Crystal; System; Theory; Remark; Result
N on O's site in amorphous InGaZnO4 of low density (5.24 g/cm³); at an O site originally bonded to Ga at 1.80 Å, Ga at 1.87 Å, Zn at 1.95 Å; r2SCAN; "a learned potential made the glass; not checked against measurements, and a related check on crystals missed; the RPA puts such levels lower in energy; one site in one model"; transition level below conduction band (+1/-1) 0.82 eV
interstitial O in amorphous In-Ga-Zn-O with an In:Ga:Zn atomic ratio of 1:1:4; site relaxing to a peroxide at q = 0, d(O–Zn) = 2.00 Å and d(O–In) = 2.23 Å on the first O, d(O–Zn) = 1.97, 1.98 Å on the second; HSE06 (relaxed in HSE06); "a learned potential made the glass; not checked against measurements, and a related check on crystals missed; one site in one model; includes a lasting rearrangement of the glass; a lower form of another sort isn't counted"; "transition level below conduction band (0/-1) 0.73 eV; transition level below conduction band (-1/-2) 1.31 eV; transition level above valence band (0/-1) 1.70 eV; transition level above valence band (-1/-2) 1.12 eV"